Computed values

1. ordered W0.5Mo0.5Se2 [P-6m2, no. 187]: rev-vdW-DF2 formation energy -0.62 eV/atom
2. ordered GaTe0.25Se0.25S0.5 [Ama2, no. 40]: MACE-MPA-0 (machine-learned potential) formation energy -0.39 eV/atom
3. Sn2Ge5Pb [R3m]: r2SCAN+rVV10 (remark: doubtful: it includes the strain energy of another functional's geometry) formation energy 0.15 eV/atom
4. ordered Hf0.25Zr0.25Ti0.5O2 [Cmm2, no. 35]: PBEsol formation energy -3.33 eV/atom
5. TiPtS4 [P-3m1, no. 164]: PBE+D3(BJ) formation energy -0.93 eV/atom
6. rock-salt TiN [Fm-3m]: WC (remark: doubtful: it includes the strain energy of another functional's geometry) formation energy -1.94 eV/atom [experimental value: formation enthalpy = -336.6 kJ/mol (NaCl type)]
7. TiMoN2 [P-3m1]: rev-vdW-DF2 formation energy -1.18 eV/atom
8. wolframite InTaO4 [P2/c]: SevenNet-0 (machine-learned potential) formation energy -2.39 eV/atom
9. Fe3CoB4 [Pm]: RPBE (remark: doubtful: it includes the strain energy of another functional's geometry) formation energy -0.33 eV/atom
10. HfTiNbVN4 [P2/m, no. 10]: PET-OMat-S (machine-learned potential) formation energy -1.37 eV/atom
11. InCuH2O2 [P-4m2]: LDA (remark: doubtful: it includes the strain energy of another functional's geometry) formation energy -0.68 eV/atom
12. Zr4PtZn [C2/m]: PET-OMat-S (machine-learned potential) formation energy -0.45 eV/atom
13. Ti2CO6 [C222, no. 21]: PBE formation energy -2.34 eV/atom
14. Rb3MnNi2F9 [P63/mmc, no. 194]: PBE+U formation energy -2.78 eV/atom
15. Ga4Sb3Bi [Cm, no. 8], Cm ordering, 46% unlike pairs: PET-OMat-S+D3(BJ) (machine-learned potential) formation energy -0.03 eV/atom
16. ordered In0.5Ga0.5As0.5P0.5 [Pmm2, no. 25]: PET-OMat-S (machine-learned potential) formation energy -0.28 eV/atom
17. ordered Hf0.5Ti0.5N [P-3m1, no. 164]: r²SCAN formation energy -1.87 eV/atom
18. ScFe5 [P6/mmm]: MACE-MPA-0 (machine-learned potential) formation energy -0.06 eV/atom
19. ZnAl [R-3m, no. 166]: PBE formation energy 0.02 eV/atom
20. Cr3FeSi4 [R3, no. 146]: RPBE (remark: doubtful: it includes the strain energy of another functional's geometry) formation energy -0.28 eV/atom
21. pyrite-type PtBi2 [Pa-3]: LAK (remark: doubtful: it includes the strain energy of another functional's geometry) formation energy -0.14 eV/atom
22. ordered CsCl0.75Br0.25 [Pmmm, no. 47]: RPBE (remark: doubtful: it includes the strain energy of another functional's geometry) formation energy -1.71 eV/atom
23. ordered Sn0.25Si1.25Ge0.5C [Pmm2, no. 25]: PBE formation energy 0.32 eV/atom
24. Pd2PtNi5 [P4/mmm]: SevenNet-l3i5 (machine-learned potential) formation energy 0.00 eV/atom
25. Sn3Si4Ge7 [Cm, no. 8]: PET-OMat-S (machine-learned potential) formation energy 0.06 eV/atom
26. Ag6Al5GaO12 [P-31m, no. 162]: MACE-MPA-0 (machine-learned potential) formation energy -1.97 eV/atom
27. TiWNbCo9 [P4mm, no. 99]: PBEsol (remark: doubtful: it includes the strain energy of another functional's geometry) formation energy -0.21 eV/atom
28. ordered W0.5Mo0.5STe [P-6m2, no. 187]: r2SCAN+rVV10 formation energy -0.49 eV/atom
29. SrSc2ZrO6 [I-42m]: PBEsol formation energy -3.30 eV/atom
30. δ-molybdenum mononitride [P63mc, no. 186], P63mc symmetry prior to optimization: PET-OMAD-S (machine-learned potential) formation energy -0.63 eV/atom [experimental value: MoN (phase not stated): formation enthalpy = -70 kJ/mol]
31. Li2AgBi [Fm-3m, no. 225]: RPBE formation energy -0.35 eV/atom
32. HgZn3S3Te [Cm]: r²SCAN formation energy -0.63 eV/atom